ordered Sb2Se2.5S0.5 (Cm, #8) by PBEsol+D3 -> E_mix (ref. Sb2S3 and Sb2Se3, both R-3m) 7.447 meV atom⁻¹
Sb4SeS5 (Cm) by PET-OMAD-S (machine-learned potential) (remark: doubtful: it includes the strain energy of another functional's geometry) -> E_mix (ref. Sb2S3 and Sb2Se3, both R-3m) -1.189 meV atom⁻¹